DFT results

formula & space group & system & method & remark & result \\
\hline
LuZrPt4 & C2/m & - & SevenNet-l3i5 (machine-learned potential) & - & polycrystalline shear modulus in the Voigt-Reuss-Hill approximation 48.57 GPa; VRH Young's modulus 132.9 GPa; highest phonon frequency at q = 0 for the cell used in the calculation 174.8 cm-1 \\
NbV2B3 & I4/mmm & - & DFT-PBEsol & doubtful: it includes the strain energy of another functional's geometry & VB–NbB mixing energy (Fm-3m endmembers as reference) 70.10 meV atom⁻¹ \\
rutile HfO2 & P4_2/mnm, No. 136 & (001) slab, 6.4 Å thin film & MACE-MPA-0 (machine-learned potential) & - & surface formation energy 1.52 J/m² \\
NaLiAl2O4 & C2/m, No. 12 & - & HSE06@PBE & - & computed bandgap 7.44 eV \\
FeSi-type RhSi & - & - & DFT (LDA) & - & computed energy separation between the highest filled and lowest empty states 0.000 eV \\
GeSSe & P2/m, No. 10 & isolated sheet, 3 ML & DFT (LDA) & - & WF 5.74 eV \\
ordered Ga0.5Al1.5O3 & R3, No. 146 & neutral Va_Al (site 3 of 3), 40-atom simulation cell, with respect to the elemental phases & MACE-MPA-0 (machine-learned potential) & - & ΔEf 11.93 eV \\
Ta2Nb4CN2 & C2, No. 5 & - & optB86b-vdW & doubtful: it includes the strain energy of another functional's geometry & formation energy -0.94 eV atom⁻¹ \\
Ta5Si3 & Fmmm & Sb substituting for Si (9-fold site), 1 in 12 & DFT-PBEsol & - & cell length a 9.247 Å; unit-cell edge length b 9.281 Å; lattice parameter c 11.88 Å; average bond length at the dopant site (9 nearest neighbors) 2.698 Å; change in average atomic volume 1.934 % \\
Hf4CN3 & C2/m, No. 12 & Zr_Hf (next to 1 C and 5 N), 25% Zr doping & DFT-r2SCAN & doubtful & cell length a 10.71 Å; change in average atomic volume 1.278 % \\
Sn2PtS6 & P-3m1 & N substituting for S (site 1 of 3), 1 in 24 & DFT (LDA) & doubtful & cell spin magnetic moment 1 μ_B \\
TaSnS4 & P2/m, No. 10 & - & PBE+D3(BJ) & - & formation energy -0.81 eV atom⁻¹ \\
SrPbZrTiO6 & I-4, No. 82 & (100) slab, 8.6 Å thin film & DFT-r2SCAN & - & CBM depth below vacuum 3.10 eV \\
LiAuSn2 & P-3m1, No. 164 & - & DFT-r2SCAN & - & mean density of states in a window of roughly ±0.4 eV centred on EF 0.342 states/eV per atom \\
epsilon-Ti2N & P42/mnm & (001) surface, 4.5 Å film & DFT-r2SCAN & - & mean density of states in a window of roughly ±0.2 eV centred on EF 1.018 states/eV per atom \\
chalcopyrite MgGeAs2 & - & - & DFT-HSE06 & - & computed bandgap 1.50 eV \\